DFT results

Compound & Symmetry & Case & Functional & Remark & Relative energy vs. the P$\bar{3}$m1 ordering with 0% heteroatomic pairs [meV/atom] \\
\hline
hexagonal HfNbAlC & P$\bar{6}$m2, No. 187 & - & PW91 & doubtful: it includes the strain energy of another functional's geometry & -17.25 \\
hexagonal HfTaAlC & P6$_{3}$mc, No. 186 & - & PET-OMAD-S (machine-learned potential) & - & -18.27 \\
hexagonal TiTaAlC & P$\bar{6}$m2, No. 187 & - & WC & doubtful: it includes the strain energy of another functional's geometry & 4.373 \\
trigonal TiNbAlC & P$\bar{3}$m1, No. 164 & P$\bar{3}$m1 ordering, 17% unlike pairs & WC & doubtful: it includes the strain energy of another functional's geometry & -8.076 \\